Simulation summary

Formula & System & Theory & Isotropic ¹³C hyperfine coupling a [MHz] & Axial ¹³C hyperfine coupling b (A∥ = a + 2b) [MHz] & Net spin on the atom (in its Voronoi cell) [electrons] \\
\hline
4H-carborundum & O-Mg pair (O$_{C}$–Mg$_{Si}$), 4H polytype, charge +1, spin 1/2, on the hexagonal site of C and the quasi-cubic site of Si, about C1 symmetry, nucleus: C with 3 Si at 1.85 to 1.86 Å and 1 Mg at 2.16 Å, with the most spin & DD-PBE0 on HSE06 geometries & 34.0 & 43.8 & 0.461 \\